Q: What does PBE+D3 give for 3R-InAgO2 (+3.6% (0001) biaxial strain, out-of-plane dimension fixed)?
A: The theoretical electronic band gap is 0.2 eV.
In experiments on unstrained InAgO2 (α, delafossite, R-3m), the band gap is 1.9 eV.

Q: What does optB86b-vdW give for In2CuNi3 in P-6m2?
A: The volume per atom is 16 Å³/atom.